DFT results

| Compound | Space group | System | Functional | Remark | Result | experiment |
|---|---|---|---|---|---|---|
| WVS4 (tungsten vanadium sulfide) | C2/m, No. 12 | - | PBE+D3(BJ) | doubtful | density of states within about 0.4 eV of the Fermi energy 0.446 states/eV per atom | - |
| WN (tungsten nitride) | P63mc, No. 186 | (10-10) face, 5.0-Å-thick slab | PW91 | doubtful | density of states within about 0.4 eV of the Fermi energy 0.801 states/eV per atom | - |
| Hf3Sn3S6Te5Se | P31m, No. 157 | - | DFT (PBE) | - | density of states within about 0.4 eV of the Fermi energy 0.203 states/eV per atom | - |
| RbCsSb2O6 | Fm-3m, No. 225 | Tl substitutional on Rb, 1 out of 4 | DFT-LDA | doubtful | density of states within about 0.4 eV of the Fermi energy 0.164 states/eV per atom | - |
| pyrite-type PdSe2 | - | - | r2SCAN meta-GGA | - | density of states within about 0.4 eV of the Fermi energy 0.547 states/eV per atom | - |
| Co-Cu compound CoCu | P4/mmm, No. 123 | - | DFT (PBE) | - | density of states within about 0.4 eV of the Fermi energy 1.049 states/eV per atom; spin polarization around the Fermi energy -68.63 %; G_VRH 52.47 GPa; Hill-averaged Young's modulus 142.4 GPa; maximum spin magnetic moment on a single atom 1.685 μB; Poisson's ratio from the Hill-averaged bulk and shear moduli 0.357 | - |
| C15 Bi2Cs | - | Cd substitutional on Bi, 1 out of 16 | DFT (PBE) | doubtful | density of states within about 0.4 eV of the Fermi energy 0.394 states/eV per atom | - |
| D03 WTa3 | - | - | rSCAN | - | density of states within about 0.4 eV of the Fermi energy 0.992 states/eV per atom; enthalpy of mixing ΔH_mix with respect to pure Im-3m tantalum and Im-3m tungsten -43.47 meV atom⁻¹ | - |
| Ti8C5 | R-3m | - | DFT-LDA | - | density of states within about 0.4 eV of the Fermi energy 0.519 states/eV per atom | - |
| Ti2TaVO8 (titanium tantalum vanadium oxide) | P1, No. 1 | - | DFT (PBEsol) | - | density of states within about 0.4 eV of the Fermi energy 0.360 states/eV per atom; spin polarization around the Fermi energy 83.04 %; maximum spin magnetic moment on a single atom 1.589 μB | - |
| YNi2Si2 | I4/mmm | In substituting for Si, 1 in 10 | MS2 | - | density of states within about 0.4 eV of the Fermi energy 0.565 states/eV per atom | - |
| Ta | Im-3m | - | DFT (PBEsol) | - | density of states within about 0.4 eV of the Fermi energy 1.273 states/eV per atom; isotropically averaged Drude plasma energy 9.100 eV; bulk resistivity × MFP, directional mean 4.131 10⁻¹⁶ Ω m² | plasma energy 6.2 eV |